Simulation summary

| Compound | System | Theory | Remark | DOS at the Fermi level in cation layer 7 [per eV per cation] | DOS at the Fermi level in cation layer 8 [per eV per cation] |
|---|---|---|---|---|---|
| a shorted capacitor of polar (Pca21) HfO2 (001) between O-ended RuO2(100) electrodes | 8 cation planes thick, rutile RuO2 strained to fit the film, abrupt single-domain model, polarization counted from cubic fluorite, polarized from bottom to top, with one O moved from the film's outermost layer into the electrode at the top interface, one per 79 Å², neutral cell, planes counted from the interface that the polarization points away from | r2SCAN+rVV10 | not checked against measurements; an electrode reconstructed | 0.0020 | 0.043 |
| (001)-oriented polar orthorhombic Hf0.5Zr0.5O2 (space group Pca2_1) between short-circuited titanium-terminated TiN(111) electrodes | 8 cation planes thick, ordered alloy, rock-salt TiN strained to fit the film, abrupt single-domain model, polarization counted from cubic fluorite, with La in place of all the outermost cations and 1/2 O removed for each outermost cation at its top interface, polarized away from the top interface, planes counted from the interface that the polarization points away from | r2SCAN+rVV10 | not checked against measurements; the film became distorted at an interface | 0.042 | 0.31 |